1. ramsdellite-type TiO2, at 10 GPa: DFT-PBEsol lowest zone-centre optic mode frequency (negative when imaginary) 100.8 1/cm
2. CdCo3Ge2 in P6/mmm: DFT-r2SCAN cell volume per atom 14.7 Å^3/atom